DFT results

TaZr2WSi4 (space group Pmmm); PET-OMAD-S (machine-learned potential); lowest optical phonon at the zone centre (negative if imaginary): -99.43 cm⁻¹
zinc-blende MnN (space group F-43m), +2% biaxial strain in the (110) plane; PBEsol; lowest optical phonon at the zone centre (negative if imaginary): 488.8 cm⁻¹